DFT results

With r2SCAN, we obtain for CaMgGeO4 olivine an elongation of the equilibrium shape of 1.03, a flatness of the equilibrium shape of 1.25, a share of the equilibrium shape on its main form of face of 36 %, a mean surface energy of the equilibrium shape of 1.18 J/m², a formation energy of a 5 nm particle of -2.562 eV per atom and a sphericity of the equilibrium shape of 0.92.
Calculations on Ni7O8 [Fm-3m] (element: Li) with derived from the filling of voids (a learned potential's choice of filling) yield a capacity on filling it with Li of 49 mAh/g.
Calculations on the (110) surface of srilankite ZrTi2O6 with r2SCAN yield an ionization potential of 7.54 eV.
Calculations on monoclinic CsCuHfTe3 [No. 11] with r2SCAN+rVV10 yield a net magnetic moment of 0.00 μB per atom.